With r2SCAN+rVV10 with HSE06 band edges, we obtain for a SiO2 (100) (I-42d)/Ba3MgNb2O9 (11-20) (P-3m1) junction a valence offset (film less substrate) of -1.44 eV and a conduction offset (film less substrate) of 2.13 eV.
With r2SCAN+rVV10 with HSE06 band edges, we obtain for an AlF3 (10-14) (R-3c)/CdSnP2 (110) (I-42d) junction a valence offset (film less substrate) of -6.37 eV and a conduction offset (film less substrate) of 3.18 eV.
With r2SCAN+rVV10 with HSE06 band edges, we obtain for Fm-3m BaO(100) on Fm-3m Mg2Ge(111), fit 2 a valence offset (film less substrate) of -2.93 eV and a conduction offset (film less substrate) of -0.126 eV.
Calculations on an AlInAs2 (001) (P-4m2) [zincblende (100)]/YCuO2 (11-20) (P63/mmc) junction with r2SCAN+rVV10 with HSE06 band edges yield a valence offset (film less substrate) of 1.53 eV and a conduction offset (film less substrate) of -1.00 eV.
Calculations on a RuS2 (100) (Pa-3)/SrTiO3 (110) (Pm-3m) junction, coincidence cell 2 with r2SCAN+rVV10 with HSE06 band edges yield a valence offset (film less substrate) of 1.95 eV and a conduction offset (film less substrate) of 0.359 eV.
Calculations on a BaBiO3 (001) (C2/m)/4H SiC (0001)B junction, coincidence cell 2 with r2SCAN+rVV10 with HSE06 band edges yield a valence offset (film less substrate) of 0.160 eV and a conduction offset (film less substrate) of -2.39 eV.
With r2SCAN+rVV10 with HSE06 band edges, we obtain for a SrN6 (011) (Fddd)/Cu2O (110) (Pn-3m) junction a valence offset (film less substrate) of -1.86 eV and a conduction offset (film less substrate) of 1.10 eV.
Calculations on a CaPdF6 (01-12) (R-3)/BiNbO4 (010) (Pnna) junction with r2SCAN+rVV10 with HSE06 band edges yield a valence offset (film less substrate) of -3.08 eV and a conduction offset (film less substrate) of -2.78 eV.
With r2SCAN+rVV10 with HSE06 band edges, we obtain for a BAs (110) (F-43m)/CdSe (11-20) (P63mc) junction a valence offset (film less substrate) of 0.191 eV and a conduction offset (film less substrate) of 0.488 eV.
With r2SCAN+rVV10 with HSE06 band edges, we obtain for a CaZn2P2 (0001) (P-3m1)/KHoS2 (0001) (R-3m) junction (remark: 4f levels left out) a valence offset (film less substrate) of -0.926 eV and a conduction offset (film less substrate) of -2.61 eV.
With r2SCAN+rVV10 with HSE06 band edges, we obtain for an AgI (110) (F-43m)/BN (0001) (P63/mmc) junction a valence offset (film less substrate) of 0.502 eV and a conduction offset (film less substrate) of -2.74 eV.
With r2SCAN+rVV10 with HSE06 band edges, we obtain for a CdSe (10-10) (P63mc)/CaAgP (10-10) (P-62m) junction a valence offset (film less substrate) of -2.22 eV and a conduction offset (film less substrate) of -0.909 eV.
Calculations on a SrS2 (112) (I4/mcm)/SrBi2Ta2O9 (100) (Cmc21) junction with r2SCAN+rVV10 with HSE06 band edges yield a valence offset (film less substrate) of 2.95 eV and a conduction offset (film less substrate) of 1.59 eV.
With r2SCAN+rVV10 with HSE06 band edges, we obtain for a BiOF (001) (P4/nmm)/Si (100) (Fd-3m) junction, coincidence cell 3 a valence offset (film less substrate) of -2.41 eV and a conduction offset (film less substrate) of 0.675 eV.
Calculations on P-1 Ca2V2O7(100) on I222 Ag2BaSnS4(001), fit 2 with r2SCAN+rVV10 with HSE06 band edges yield a valence offset (film less substrate) of -3.50 eV and a conduction offset (film less substrate) of -0.315 eV.
Calculations on a Sr3Ti2O7 (001) (I4/mmm)/Cu2CdSnS4 (001) (I-42m) junction with r2SCAN+rVV10 with HSE06 band edges yield a valence offset (film less substrate) of -1.20 eV and a conduction offset (film less substrate) of 1.19 eV.
With r2SCAN+rVV10 with HSE06 band edges, we obtain for a CdTe (111)B (F-43m)/GaPO4 (0001) (P3121) junction a valence offset (film less substrate) of 3.85 eV and a conduction offset (film less substrate) of -1.58 eV.
With r2SCAN+rVV10 with HSE06 band edges, we obtain for a KAs (001) (P212121)/KErS2 (0001) (R-3m) junction (remark: 4f levels left out) a valence offset (film less substrate) of 1.57 eV and a conduction offset (film less substrate) of -0.286 eV.
With r2SCAN+rVV10 with HSE06 band edges, we obtain for a Ge2ON2 (100) (Cmc21)/ScAlN2 (100) (Pmc21) [wurtzite (11-20)] junction a valence offset (film less substrate) of -1.29 eV and a conduction offset (film less substrate) of -1.05 eV.
Calculations on a RbH (100) (Fm-3m)/MgO (100) (Fm-3m) junction with r2SCAN+rVV10 with HSE06 band edges yield a valence offset (film less substrate) of 0.778 eV and a conduction offset (film less substrate) of -2.01 eV.
Calculations on a SrY2O4 (001) (Pnma)/BaMgF4 (010) (Cmc21) junction with r2SCAN+rVV10 with HSE06 band edges yield a valence offset (film less substrate) of 3.93 eV and a conduction offset (film less substrate) of -0.238 eV.
With r2SCAN+rVV10 with HSE06 band edges, we obtain for a CuCrO2 (1-102) (R-3m)/SrHCl (001) (P4/nmm) junction a valence offset (film less substrate) of 1.26 eV and a conduction offset (film less substrate) of -0.522 eV.
Calculations on an AuI (001) (P42/ncm)/ZrO2 (110) (Pca21) junction with r2SCAN+rVV10 with HSE06 band edges yield a valence offset (film less substrate) of 1.60 eV and a conduction offset (film less substrate) of -1.80 eV.
Calculations on R-3 CaSnO3(0001) on P-3m1 CaMg2Sb2(0001) with r2SCAN+rVV10 with HSE06 band edges yield a valence offset (film less substrate) of -4.99 eV and a conduction offset (film less substrate) of -1.36 eV.